HSE06 + spin-orbit coupling predicts that GaAs0.4375Sb0.5625/In0.875Ga0.125As on InP(001) has a conduction band offset (In0.875Ga0.125As relative to GaAs0.4375Sb0.5625) of -0.652 eV, a valence band offset (GaAs0.4375Sb0.5625 relative to In0.875Ga0.125As) of 0.329 eV, a calculated band gap of GaAs0.4375Sb0.5625 of 0.693 eV and a calculated band gap of In0.875Ga0.125As of 0.369 eV.

a dielectric-dependent hybrid + spin-orbit coupling predicts that the KNbO3/YScO3 interface grown on SrTiO3(001) (remark: this method failed a lab check: barrier for electrons) has a conduction band offset (YScO3 relative to KNbO3) of 3.781 eV.